Simulation summary

Within ωB97M-V//r²SCAN+rVV10, the reaction O-Cu(hfac)* + H2 → O-CuH* + Hhfac (co-reactant's ligand exchange; following O-H* + Cu(hfac)2 → O-Cu(hfac)* + Hhfac; the grafted Cu is bonded to one O of the surface) on α-cristobalite SiO2(101) surface with a single-silanol density of 4.9 nm⁻² (1.63 nm² cell) (remark: not checked against measurements) is found to have an E_ads before reaction (negative = bound) of -0.25 eV, a reaction energy with both reactants and products at infinite separation of 1.42 eV, a reaction energy from separated reactants to adsorbed products, before desorption of 0.96 eV and an E_des (product) of 0.47 eV.

Within r²SCAN+rVV10//rev-vdW-DF2, the reaction CH3CH2I* → C2H5* + I* on Mo(110) precovered with 8.9 Cl per nm² (1.12 nm² cell) (remark: the same calculation in rev-vdW-DF2 missed its lab check on clean surfaces' barriers; the barrier may be too high, as the path starts above the reactants' lowest state; the saddle is mainly another motion than the bond's breaking) is found to have an E_TS − E_IS, with the adsorbed reactant as initial state of 1.27 eV and an E_TS relative to the gas-phase reactant of 0.90 eV.

polar orthorhombic (Pca21) HfO2 with La on 6.25% of the cation sites and compensating vacancies on 1.56% of the O sites ((111) film at -2% biaxial strain, one quasi-random Hf30La2O63 cell, uniform polarization reversal with oxygen crossing the cation planes, through Pbcm) was studied in HSE06 on r²SCAN+rVV10 geometries, where its calculated band-gap energy (at the transition state) equals 4.91 eV.

Tin diffusion via vacancies in zirconium diboride (ZrB2) [P6/mmm] (on Zr's site, paired with a vacancy of Zr) was studied in PBEsol on r²SCAN geometries (remark: not checked against measurements; may not be converged with the cell's size), where its solute–vacancy binding energy (positive = attractive) equals 0.52 eV.